When SiSBr2 (space group C2/c, monoclinic) is calculated with HSEsol, the ΔEf is -0.8 eV/atom.
We ran r²SCAN on Mg5OsTe36O78 (space group P3, trigonal) and found that its ΔEf is -1.2 eV/atom.
When Ti4CN3 (space group Pm-3m, cubic) is calculated with r²SCAN, the ΔEf is -1.7 eV/atom.
When Ba3SrGa2Sb2O12 (space group P63mc) is calculated with r²SCAN, the ΔEf is -2.4 eV/atom.
We ran r2SCAN+rVV10 on Rh2Bi (space group P63/mmc, hexagonal) and found that its ΔEf is 0.0 eV/atom.
We ran r²SCAN on Li17Zr9N17 (space group P3m1, trigonal) and found that its ΔEf is -1.3 eV/atom.
We ran r²SCAN on Zr3Ti3Mo4Te3Se7S10 (space group P3, trigonal) and found that its ΔEf is -1.2 eV/atom.
We ran r²SCAN on K2ZnSe2 (space group Ibam, orthorhombic) and found that its ΔEf is -1.2 eV/atom.
We ran r2SCAN+rVV10 on LaBiO2Te (space group I4mm, tetragonal) and found that its ΔEf is -2.2 eV/atom.
When NiTiF8 (space group Pmmn, orthorhombic) is calculated with r2SCAN+rVV10, the ΔEf is -2.6 eV/atom.
We ran r²SCAN on RuPd (space group R-3m, rhombohedral) and found that its ΔEf is 0.1 eV/atom.
We ran r²SCAN on β-HfMo2O8 and found that its ΔEf is -2.5 eV/atom.
When Nb4Co4GaGe3 (space group P-43m) is calculated with r²SCAN, the ΔEf is -0.4 eV/atom.
When La6AsS5 (space group C2/m) is calculated with r²SCAN, the ΔEf is -2.3 eV/atom.
We ran r²SCAN on FeRu2Al3 (space group Cmmm) and found that its ΔEf is -0.6 eV/atom.
When La2BeB7 (space group Pmc21, orthorhombic) is calculated with r²SCAN, the ΔEf is -0.5 eV/atom.